Computed values

Crystal	Space group	Functional	Result
NiAsSe	No. 198	DFT-r2SCAN	field gradient Vzz (Ni) -1.67 ×10²¹ V/m²; field gradient's asymmetry (Ni) 0.00; quadrupole coupling size (Ni) 6.55 MHz; highest NQR line (Ni) 3.27 MHz; field gradient Vzz (As) 18.9 ×10²¹ V/m²; field gradient's asymmetry (As) 0.00
Np₃BiK₄O₁₂	No. 12	DFT-r2SCAN	density 6.63 g/cm³